yttrium indium tin bromide (YInSnBr6) (#149), v_{Br} (q = 0), 27 atoms per supercell, pure elements as reference by DFT-PBEsol -> defect formation energy 3.21 eV
magnesium cadmium zinc oxide (MgCd2ZnO4) (#10), Cd_{Zn} (q = 0), 32 atoms per supercell, pure elements as reference by DFT-HSE06 -> defect formation energy 0.95 eV
AlInAsSb (#160), Sb_{Al} (q = 0), 28 atoms per supercell, pure elements as reference by MACE-MPA-0 (machine-learned potential) -> defect formation energy 1.44 eV
LaKGeSe4 (#4), v_{La} (q = 0), 28 atoms per supercell, pure elements as reference by mBEEF (remark: doubtful: it includes the strain energy of another functional's geometry) -> defect formation energy 8.05 eV
BiSb2GaSe6, Se_{Sb} (q = 0) (6-fold site) in a sheet, 20 atoms per supercell, pure elements as reference by GAM (remark: doubtful: it includes the strain energy of another functional's geometry) -> defect formation energy 0.77 eV
MoNi7 intermetallic (#187), Mo_{Ni} (q = 0) (site 3 of 3), 24-atom cell, Mo-rich growth conditions by DFT-r2SCAN -> defect formation energy 0.40 eV
Ti3TaRu4 intermetallic (#123), v_{Ta} (q = 0), 32 atoms per supercell, pure elements as reference by r2SCAN+D3(BJ)+SOC (remark: doubtful: it includes the strain energy of another functional's geometry) -> defect formation energy 2.37 eV
Sb4Se3 (#166), v_{Se} (q = 0) (3-fold site), 28-atom cell, Se-rich growth conditions by SevenNet-0 (machine-learned potential) (remark: doubtful: it includes the strain energy of another functional's geometry) -> defect formation energy 1.14 eV
barium titanium lead oxide (Ba3Ti2PbO9) (#38), v_{Ba} (q = 0) (site 2 of 2), 30 atoms per supercell, pure elements as reference by DFT-HSE06 (remark: doubtful: it includes the strain energy of another functional's geometry) -> defect formation energy 10.44 eV
tantalum niobium copper silicide (TaNb4Cu4Si4) (#87), v_{Si} (q = 0), 26 atoms per supercell, pure elements as reference by PET-OMat-S (machine-learned potential) -> defect formation energy 3.13 eV
LiH2SeI (Pmma), neutral H interstitial, 40-atom cell, from the pure elements by DFT-HSE06 (remark: doubtful: it includes the strain energy of another functional's geometry) -> defect formation energy 1.28 eV
La4IrPdTe2 (P2/m), neutral Ir vacancy, 32-atom cell, from the pure elements by DFT-PBEsol -> defect formation energy 1.67 eV
calcium aluminum oxide (Ca6Al2O) (#12), v_{Al} (q = 0), 36 atoms per supercell, pure elements as reference by DFT-r2SCAN -> defect formation energy 1.17 eV
ZrCoCu4 intermetallic (#216), Zr_{Co} (q = 0), 24 atoms per supercell, pure elements as reference by SevenNet-0 (machine-learned potential) -> defect formation energy -0.26 eV
Pt5NiCu6 intermetallic (#71), v_{Pt} (q = 0) (site 3 of 3), 36 atoms per supercell, pure elements as reference by DFT-PBEsol -> defect formation energy 1.67 eV
magnesium indium nitride (Mg4In2N) (#141), v_{In} (q = 0), 28 atoms per supercell, pure elements as reference by DFT-HSE06 (remark: doubtful: it includes the strain energy of another functional's geometry) -> defect formation energy 1.36 eV
indium gallium aluminum arsenide (In3GaAl4As8) (#6), v_{Al} (q = 0) (site 1 of 4), 32 atoms per supercell, pure elements as reference by GAM (remark: doubtful: it includes the strain energy of another functional's geometry) -> defect formation energy 2.05 eV
TaRhZn2 intermetallic (#99), v_{Ta} (q = 0), 32 atoms per supercell, pure elements as reference by DFT-PBEsol -> defect formation energy 2.26 eV
MgSc2Zn (P4/mmm), neutral Zn-on-Sc antisite, 32-atom cell, from the pure elements by DFT-r2SCAN -> defect formation energy 0.62 eV
Ni4Ag3In3 intermetallic (#164), Ni_{i} (q = 0), 30 atoms per supercell, pure elements as reference by DFT-r2SCAN -> defect formation energy -0.20 eV
Ca3CoIn3Sn2 intermetallic (#189), Sn_{Ca} (q = 0), 27 atoms per supercell, pure elements as reference by r2SCAN+rVV10 (remark: doubtful: it includes the strain energy of another functional's geometry) -> defect formation energy 1.19 eV
K4H3F (#139), v_{F} (q = 0), 32 atoms per supercell, pure elements as reference by PBEsol+D3(BJ) (remark: doubtful: it includes the strain energy of another functional's geometry) -> defect formation energy 6.12 eV
Ti8N4O (P-4m2), neutral N interstitial, 26-atom cell, from the pure elements by DFT-HSE06 (remark: doubtful: it includes the strain energy of another functional's geometry) -> defect formation energy -3.54 eV
strontium nickel silicide (SrNi3Si2) (#194), v_{Sr} (q = 0), 36 atoms per supercell, pure elements as reference by WC (remark: doubtful: it includes the strain energy of another functional's geometry) -> defect formation energy 3.67 eV